Cu₃Ni (space group P4/mmm), (110) slab, 7.1 Å thick layer by DFT-HSE06 (remark: doubtful: it includes the strain energy of another functional's geometry) => surface energy 1.6 J/m2
Cr₃W (space group Fm3̄m), (110) slab, 8.2 Å thick layer by DFT-r2SCAN => surface energy 3.5 J/m2
BiAlO₄ (space group Cmmm), (100) slab, 6.5 Å thick layer by MACE-MPA-0 (machine-learned potential) => surface energy 1.0 J/m2
InCuAg₄ (space group Amm2), (010) slab, 4.4 Å thick layer by DFT-PBEsol => surface energy 1.1 J/m2
CoFe₃Ta₂ (space group P6₃/mmc), (101̄0) slab, 12.2 Å thick layer by DFT (LDA) (remark: doubtful: it includes the strain energy of another functional's geometry) => surface energy 3.6 J/m2
PtMg₂Sr (space group Cmcm), (001) slab, 16.2 Å thick layer by DFT (LDA) (remark: doubtful: it includes the strain energy of another functional's geometry) => surface energy 0.8 J/m2
Au4Ag (space group C2/m), (110) surface, 3.4 Å film by rMS-RPBEl (remark: doubtful: it includes the strain energy of another functional's geometry) => surface energy 1.0 J/m2
Pt₃Si (space group Pnma), (100) slab, 8.3 Å thick layer by r2SCAN+rVV10 (remark: doubtful: it includes the strain energy of another functional's geometry) => surface energy 2.1 J/m2
indium phosphate (space group I4̄), (100) slab, 7.8 Å thick layer by HSE12s (remark: doubtful: it includes the strain energy of another functional's geometry) => surface energy 0.4 J/m2
vanadium dioxide(R), (101) slab, 9.5 Å thick layer by DFT-r2SCAN => surface energy 1.0 J/m2
Bi₂OSF₂ (space group Pmc2₁), (110) slab, 6.9 Å thick layer by SevenNet-0+D3(BJ) (machine-learned potential) => surface energy 0.5 J/m2
Cu₅RuTi₆ (space group Cmm2), (010) slab, 19.6 Å thick layer by r2SCAN+rVV10 => surface energy 2.1 J/m2
PtZnLa₂O₆ (space group R3̄), (112̄0) slab, 8.5 Å thick layer by WC (remark: doubtful: it includes the strain energy of another functional's geometry) => surface energy 1.4 J/m2
SrCaNi3 (space group P3m1), (11-20) surface, 6.0 Å film by DFT-PBEsol => surface energy 1.1 J/m2
BiLuO₄ (space group C2/c), (010) slab, 16.4 Å thick layer by PBEsol+D3(BJ) (remark: doubtful: it includes the strain energy of another functional's geometry) => surface energy 1.9 J/m2
AuPtW (space group P4/nmm), (100) slab, 5.5 Å thick layer by PET-OMat-S (machine-learned potential) => surface energy 1.7 J/m2
RuTa₅ (space group Cmmm), (010) slab, 20.5 Å thick layer by DFT-PBEsol => surface energy 2.9 J/m2
SrHOCl (space group P6₃mc), (112̄0) slab, 4.1 Å thick layer by HISS (remark: doubtful: it includes the strain energy of another functional's geometry) => surface energy 0.4 J/m2
AlY₃N (space group Cmcm), (110) slab, 10.2 Å thick layer by r2SCAN+SOC (remark: doubtful: it includes the strain energy of another functional's geometry) => surface energy 1.1 J/m2
IrNbTaTi (space group F4̄3m), (110) slab, 13.4 Å thick layer by r2SCAN+SOC (remark: doubtful: it includes the strain energy of another functional's geometry) => surface energy 2.5 J/m2
Rh₃W (space group I4/mmm), (100) slab, 9.5 Å thick layer by DFT-HSE06 (remark: doubtful: it includes the strain energy of another functional's geometry) => surface energy 3.0 J/m2
Ti₂FeSi₂ (space group P4/mbm), (100) slab, 6.0 Å thick layer by DFT-r2SCAN (remark: doubtful) => surface energy 2.4 J/m2
Zn₂NiFe (space group P4/mmm), (110) slab, 3.7 Å thick layer by PET-OMat-S (machine-learned potential) => surface energy 1.5 J/m2
Ag5SF4 (space group I4/m), (110) surface, 11.0 Å film by DFT-r2SCAN (remark: doubtful: it includes the strain energy of another functional's geometry) => surface energy 0.5 J/m2